compound	space group	case	method	remark	result
HfPbS2Te2	-	sheet	GGA-PBEsol	-	workfunction 5.67 eV
Mo2TaZrS8	P-6m2	neutral V_{Mo}, 36-atom host supercell	r2SCAN+rVV10	-	density of states N(E) averaged over approximately EF ± 0.4 eV 0.306 states/eV per atom
SnAg2Se2Te	Cmc21	(0 1 0) face, slab thickness = 7.5 Å	GGA-PBEsol	-	ionization energy 4.98 eV
Fe5Zn	Cmmm	-	GGA-PBEsol	-	density of states N(E) averaged over approximately EF ± 0.2 eV 0.819 states/eV per atom; DOS spin polarization near EF -3.59 %; maximum site-projected spin moment 2.284 Bohr magnetons
Sn3Cr12Si	Fm-3	-	r²SCAN	-	density of states N(E) averaged over approximately EF ± 0.4 eV 0.850 states/eV per atom; mixing enthalpy with respect to Pm-3n Cr3Si and Pm-3n Cr3Sn 4.566 meV per atom
Zn2Hg2STe3	Cm	(0 1 0) face, slab thickness = 6.5 Å	HSE	-	ionization energy 5.90 eV
Al2BaS4	P4/nbm	(1 0 0) face, slab thickness = 11.5 Å	HSE	-	surface formation energy 0.23 J/m2
KPF6	R-3	(11-20) surface, 14.6 Å film	GAM	-	ionization energy 9.18 eV
Ni9PtMn2	P-3m1	-	SevenNet-0 (machine-learned potential)	-	volume per atom 11.5 Å3/atom
CuRuO4	-	thin (010)-oriented layer, t_film ≈ 9 Å, surface ∥ parent {100}_tet, S replacing the outermost O	GGA-PBEsol	-	workfunction 5.94 eV
Al3Ga5P5As3	Pm	Se_{P} (site 5 of 5), on 1 of 10 sublattice sites	vdW-DF2	-	energy of substitution 0.39 eV
Ga3Ti7Hf3Sb3	P-62m	neutral Hf_{Ga}, 32-atom host supercell	GGA-PBEsol	-	density of states N(E) averaged over approximately EF ± 0.4 eV 0.858 states/eV per atom
OsSc4Cl4	C2/c	(0 0 1) face, slab thickness = 12.1 Å	r²SCAN	-	ionization energy 3.37 eV
Co3In2O8	C2/m	(110) surface, 9.9 Å film	GGA-PBEsol	-	total magnetic moment per atom 0.23 Bohr magnetons per atom
AuLa2Ge	Fm-3m	(1 1 0) face, slab thickness = 7.9 Å	optPBE-vdW	-	density of states N(E) averaged over approximately EF ± 0.2 eV 1.041 states/eV per atom
CsCuS	Cmcm	Cl substituting for S, 1 in 12	HSE	-	calculated largest energy gap near the Fermi level 1.121 eV; calculated ε(lowest unoccupied) − ε(highest occupied) 1.121 eV; net spin magnetization integrated over the cell 1 Bohr magnetons; maximum site-projected spin moment 0.120 Bohr magnetons
VSe2	Cmce	sheet, 2 layers	LDA	-	total magnetic moment per atom 0.30 Bohr magnetons per atom
Cu2La2O5	Pbam	(1 0 0) face, slab thickness = 10.8 Å	HSE03	-	workfunction 3.57 eV
YLaNa2TeS3	Pm	-	PET-OMat-S (machine-learned potential)	-	polycrystalline shear wave velocity 2.218 km s⁻¹; elastic-constant Debye temperature TD 245.5 K
LaRh2Si2	I4/mmm	(100) surface, 6.1 Å film	r²SCAN	-	surface formation energy 1.76 J/m2
InCs2Br3Cl2	Cm	-	WC	doubtful: it includes the strain energy of another functional's geometry	mixing enthalpy with respect to I4mm Cs2InCl5 and I4mm Cs2InBr5 2.299 meV per atom
AuAg3Ca2Si2S8	P2	-	r2SCAN0	-	calculated band gap Eg 2.99 eV
AlCu2AuS4	I-42m	neutral S_{Au}, 32-atom host supercell	r2SCAN+SOC	-	density of states N(E) averaged over approximately EF ± 0.4 eV 0.588 states/eV per atom
CrAgP2S6	P2/c	Hg_{Ag}, on 1 of 4 sublattice sites	r²SCAN	not the ground state; doubtful: it includes the strain energy of another functional's geometry	energy of substitution 0.85 eV